{"formula": "LaPaN2Te", "sg": "I4mm", "xc": "GGA-PBE", "net magnetization [μB/atom]": 0.00}